formula  symmetry  functional  result
RbLaIn2Cl6  R3  GGA-PBEsol  crystallographic density D_x 3.154 g/cm^3; average nearest-neighbour interatomic distance 2.877 Å; unit cell dimension a 7.853 Å; c-axis length 19.72 Å; average nearest-neighbor distance at the 6-coordinate La site 2.777 Å
rhombohedral BeZnS2  R3m, rhombohedral  r²SCAN-L  calculated smallest valence-to-conduction band gap at the same k-point 3.562 eV